First-principles data

the reaction Si2Cl6* → SiCl2SiCl3* + Cl* on Si-terminated tetragonal MoSi2(112) precovered with 3.2 N(CH3)2 per nm², 1.24 nm² cell by r²SCAN+rVV10//rev-vdW-DF2 (remark: the same calculation in rev-vdW-DF2 missed its lab check on clean surfaces' barriers; the barrier may be too low, as DFT didn't follow the whole path) => activation energy from the adsorbed reactant 1.03 eV, transition-state level on the energy profile, with the gas-phase reactant as zero 0.42 eV
Ti(N(CH3)2)2Cl2 adsorbed on Al-terminated Al3Ti(110) precovered with 17.9 Ti per nm², supercell area of 1.4 nm² by rev-vdW-DF2 (remark: the surface itself rearranges; the program warned about an electronic state; the layer rearranges into a lower form than its reference; it may split as it lands) => maximum C-N bond length within the adsorbate 1.48 angstrom, maximum Ti-Cl bond length within the adsorbate 2.58 angstrom
monoclinic ZrO<sub>2</sub> in P2<sub>1</sub>/c, H<sub>i</sub>–Mg<sub>Zr</sub>, charge 0, spin 1/2, about C1 symmetry, nucleus: O with 3 Zr at 2.08 to 2.17 Å and 1 O at 2.35 Å, 2.35 Å from the atom with the most spin by r²SCAN on HSE06 geometries (remark: this charge is never the stable one; in a test radical the isotropic part was over 25% off the all-electron value) => a<sub>iso</sub>(¹⁷O) -49.7 MHz, uniaxial hyperfine constant b of the oxygen-17 nucleus (A∥ = a + 2b) -39.5 MHz
a bilayer of HfSSe (Se-Hf-S from the bottom) on HfSSe (S-Hf-Se from the bottom) in AbC BcA stacking, sites lettered from the bottom, anions in capitals by rev-vdW-DF2 (remark: not checked against measurements) => rigid-layer shear mode frequency 9.8 cm-1, layer-breathing mode (LBM) frequency for rigid layers 28.4 cm-1
the gas-phase abstraction Co(EtCp)2 + OH → Co(cyclo[C(CHCH3)CHCHCHCH])(EtCp) + H2O by transition-state theory with Eckart tunneling on r²SCAN-D4//ωB97X-D3(BJ) (remark: not checked against measurements; overstated, as the saddle lies below the reactants) => log10(k<sub>∞</sub>/cm³ molecule⁻¹ s⁻¹) at 100 °C -9.3, log10(k<sub>∞</sub>/cm³ molecule⁻¹ s⁻¹) at 200 °C -9.2, log10(k<sub>∞</sub>/cm³ molecule⁻¹ s⁻¹) at 300 °C -9.2, log10(k<sub>∞</sub>/cm³ molecule⁻¹ s⁻¹) at 400 °C -9.1
CH<sub>3</sub>C(CH)(O)O on Ir(100) by RPBE//rev-vdW-DF2 (remark: the same calculation in rev-vdW-DF2 missed its lab check) => ΔE<sub>f</sub> (vs. CH<sub>4</sub>(g), H<sub>2</sub>O(g), H<sub>2</sub>(g)) 4.59 eV
diamond(111), with one H on each top C atom, after adsorbing 1.1 O per nm², reaction 1/2 O2(g) → O(surface), 0.88 nm² supercell by r²SCAN+rVV10 (remark: this method missed its lab check on metals) => integral reaction energy at this coverage, averaged from zero coverage -1.65 eV
Ta(NtBu)(NEt2)3 adsorbed on bare rutile TiO2(110), coverage 0.65 per nm², reacted: split into TaC12H29N3 (on O) and C4H10N (on Ti), 1 Ta-N bond opened by ωB97M-V//r²SCAN+rVV10 (remark: not checked against measurements; depends on the slab's thickness; other products may be lower) => energy change on reactive adsorption of the gas-phase molecule (negative if exothermic) -3.02 eV
wurtzite AlN in P6<sub>3</sub>mc, K<sub>Al</sub>, -1 charge state, S = 1/2, symmetry close to Cs by HSE06 => spin population summed over all Al atoms 0.00 electrons, spin population summed over all K atoms 0.05 electrons, spin population summed over all N atoms 0.95 electrons
m-HfO<sub>2</sub>, Nb<sub>Hf</sub>–C<sub>O</sub>, charge -1, on the O site with 4 Hf at 2.14 to 2.25 Å, atom: Nb with 1 C at 1.92 Å and 6 O at 2.03 to 2.28 Å, part of the defect by PBEsol ΔSCF on r²SCAN geometries (remark: such values missed their lab check, which had only other elements) => Nb 3d core-level shift with respect to Nb_Hf in the +1 charge state -2.21 eV
gas-phase dissociation TaCl4(Me-amd) → TaCl3(Me-amd) + Cl, Me-amd: N,N'-dimethylacetamidinato by ωB97M-V//ωB97X-D3(BJ) (remark: not checked against measurements) => bond dissociation energy at 0 K 3.79 eV
β-Si<sub>3</sub>N<sub>4</sub>(0001) functionalized with 6.0 NH<sub>2</sub> and 6.0 NH per square nanometer, reaction N-GaMe2* + N2H4 → N-GaMe(NHNH2)* + CH4 (co-reactant's ligand exchange; following N-H* + GaMe3 → N-GaMe2* + CH4; the grafted Ga is bonded to one N and one NH2 of the surface), cell area 1.50 nm² by r²SCAN+rVV10 => highest occupied level of the slab relative to the vacuum level before the reaction -4.62 eV, slab LUMO energy relative to vacuum before the reaction step -0.79 eV, energy of the slab's highest occupied state with respect to vacuum after reaction and desorption of any gaseous byproduct -4.22 eV, lowest unoccupied orbital energy of the slab on the vacuum scale after the step, once any gaseous product has left -0.69 eV
indium gallium oxide (amorphous, 1 In per 5 Ga), O atom (bonded to 3 Ga; 3.05 Å from the defect) at an O vacancy holding one H (charge -1; as H on metal; the missing O was bonded to 3 Ga; nearest metals Ga at 1.8 Å, Ga at 1.8 Å, Ga at 2.0 Å, Ga at 3.3 Å and Ga at 3.6 Å) by r²SCAN (remark: such values missed their lab check; a learned potential made the glass; metals trap two of the electrons, and in HSE06 such forms are almost never as stable as charge +1) => ¹⁷O quadrupole coupling constant (C_Q) 6.76 MHz, EFG tensor asymmetry 0.18
gas-phase ligand exchange Ir(acac)(cod) + AlCl3 → Ir(cod)Cl + Al(acac)Cl2, acac: acetylacetonate, cod: 1,5-cyclooctadiene by PBE0-D3(BJ)//ωB97X-D3(BJ) (remark: not checked against measurements; a lower saddle may exist) => TS enthalpy at 298 K relative to separated reactants (singlet pathway, step 2 of 2) -134.1 kJ mol⁻¹
SiH<sub>3</sub>CH<sub>3</sub>* → SiH<sub>2</sub>CH<sub>3</sub>* + H* step on Ni-terminated δ-Ni<sub>2</sub>Si(100), indexed with b < a < c, at an Si precoverage of 13.4 nm⁻², supercell area of 1.05 nm² by r²SCAN+rVV10//rev-vdW-DF2 (remark: the same calculation in rev-vdW-DF2 missed its lab check on clean surfaces' barriers; the surface itself rearranges) => activation energy from the adsorbed reactant 0.37 eV, transition-state energy relative to the separately adsorbed products 2.21 eV, transition-state level on the energy profile, with the gas-phase reactant as zero -0.01 eV
gallium zinc oxide (amorphous, 1 Ga per 1 Zn), O atom (bonded to 2 Ga and 1 Zn; to 2 Ga and 2 Zn without the defect; 3.04 Å from the defect) at an O vacancy (charge +2; the missing O was bonded to 2 Ga and 1 Zn; nearest metals Zn at 2.5 Å, Ga at 2.9 Å, Ga at 2.9 Å, Zn at 2.9 Å and Ga at 3.1 Å) by HSE06 on r²SCAN geometries (remark: such values missed their lab check; a learned potential made the glass; includes a lasting rearrangement of the glass) => ¹⁷O quadrupole coupling constant (C_Q) 5.58 MHz
Si<sub>0.5</sub>Ge<sub>0.5</sub>(100)(2×1) with two H per dimer (one on each atom), etch step H2O2(g) → H2O (near the surface, with no covalent bond to it) + O (on the site's neighbour Ge and a further Ge), with the surface's Ge-Ge parted (the first reaction of H2O2 near the Si-Ge back bond of (*Ge)(*GeH)(*Si)SiH), near the site: one Ge that starts bonded to Si at 2.40, Ge at 2.43, Ge at 2.45 and Ge at 2.45 Å, 1.22 nm² cell by rev-vdW-DF2//r²SCAN+rVV10 (remark: r2SCAN+rVV10 missed its lab check on barriers; a structure isn't fully relaxed; another bond may react more easily; one random arrangement of the alloy) => reverse barrier 1.94 eV
V_O near the HfO<sub>2</sub>/GaN(0001) interface, 1.9 Å deep in a-HfO<sub>2</sub> on N-face GaN (000-1), interface 2, 2 Hf neighbours by r²SCAN (remark: one site in one model; a nearby site is lower; a lower state of another sort isn't counted; includes a wider rearrangement of the stack; not converged with the cell's size; a lower structure may be missing; the same calculation in HSE06 missed its lab check) => U_eff (q = +1) 0.52 eV
Ta(CH<sub>3</sub>)<sub>3</sub>Cl<sub>2</sub>* → Ta(CH<sub>2</sub>)(CH<sub>3</sub>)<sub>2</sub>Cl<sub>2</sub>* + H* step on Si-terminated TaSi<sub>2</sub>(10-12) at a CH<sub>3</sub> precoverage of 6.5 nm⁻², supercell area of 1.53 nm² by RPBE//rev-vdW-DF2 (remark: the surface itself rearranges; the layer rearranges into a higher form than its reference, and a lower one may exist; a lower path, on which other bonds change too, may exist; it binds differently on the clean surface) => change in transition-state energy from the clean surface, with both energies relative to the gas 2.87 eV
hydrolysis of the Ge-H bond of GeH<sub>2</sub>(SiH<sub>3</sub>)-H (a cluster model of SiGe) by water assisted by NH<sub>3</sub> in aqueous solution, direct mechanism with no adduct intermediate, 3 additional explicit waters, etchant concentration 1 mol/L by ωB97M-V/SMD//B3LYP-D4 (remark: this method missed its lab check; ωB97M-V's barriers for Ge and SiGe are far above those from measured etch rates) => Gibbs free energy barrier at 25 °C (largest rise from the reactants or any preceding minimum) 146.8 kJ mol⁻¹, log10(k<sub>Eyring</sub>/s⁻¹) per bond at 25 °C with 1 mol/L etchant -12.9, log10 of the dilute-limit bimolecular TST rate constant per bond in M⁻¹ s⁻¹ at 25 °C -12.9
amorphous Ga2O3, O atom (neighbours Ga at 1.89 Å (which has 4 O), Ga at 1.93 Å (4 O), Ga at 1.98 Å (4 O); 2.02 Å from the defect) at an O vacancy (charge +2; the missing O was bonded to 3 Ga; nearest metals Ga at 2.3 Å, Ga at 2.3 Å, Ga at 2.5 Å, Ga at 3.1 Å and Ga at 3.1 Å) by LAK ΔSCF on r²SCAN geometries (remark: not checked against measurements; a learned potential made the glass; without the cell's charged background, about 0.2 eV higher per unit of positive charge) => core-electron binding energy shift ΔCEBE of O 1s from the O mean in the defect-free film 0.56 eV
4H-SiC (P63mc) doped with thallium to 3.0×10²¹ cm⁻³ (6.25% of the carbon sites), uncharged dopants in a regular array, each on a hexagonal site next to 4 silicon atoms, r2SCAN lattice as before doping, 3m symmetry at the dopant, SOC ignored by LAK on r²SCAN geometries (remark: not checked against measurements; the structure may be peculiar to so small a cell; another form is close in energy, and other methods may prefer it) => calculated mean position of the second-lowest impurity band in the band gap with respect to the valence band top 1.87 eV, calculated E<sub>min</sub> − E<sub>VBM</sub> of the second-lowest impurity band in the gap 1.49 eV, calculated top of the second-lowest impurity band in the gap above the valence band edge 2.14 eV, occupation of the second-lowest in-gap impurity band 100 %, Tl projection of the second impurity band up from the bottom of the gap 31 %, Tl neighbor projection of the second-lowest in-gap impurity band 26 %
a-In–Ga–Zn–O with cation ratio In:Ga:Zn = 4:1:1, O atom (bonded to 3 In at 2.08 to 2.12 Å), pristine structure from quench run 7 by LAK on r²SCAN geometries (remark: such values missed their lab check; a learned potential made the glass) => ¹⁷O quadrupole coupling constant (C_Q) 5.18 MHz
(0001) surface of GaN, three quarters of its topmost gallium atoms capped by NH<sub>2</sub> and the remainder by NH<sub>3</sub>, following adsorption of 5.7 HCl per square nanometer, reaction HCl(g) → HCl(surface, split or whole), 1.05 nm² supercell by RPBE//r²SCAN+rVV10 (remark: not checked against measurements; a rebuilt layer, which a real surface needn't reach; the polar slab has an unscreened field) => integral reaction energy at this coverage, averaged from zero coverage -1.15 eV, mean energy change of the reaction on going from 3.8 nm⁻² to this coverage -1.33 eV